DFT results

EuCu<sub>6</sub>P<sub>2</sub> in P4/mmm by r2SCAN → average Bader volume per Eu atom 18.8 Å³, average Bader volume per Cu atom 12.1 Å³, average Bader volume per P atom 19.6 Å³
La<sub>3</sub>Fe<sub>2</sub>Al<sub>3</sub> in C2/m by r2SCAN → total magnetic moment per atom 0.46 μB per atom